First-principles data

## face-centered cubic tin
RPBE results
remark: doubtful: it includes the strain energy of another functional's geometry
energy relative to the β-Sn phase: 48.49 meV per atom